Calculated properties

## RhMn2Ti3 in No. 123
r²SCAN results
energy of formation: -0.42 eV per atom

## Au2Ir4B3 in No. 38
r²SCAN results
energy of formation: -0.16 eV per atom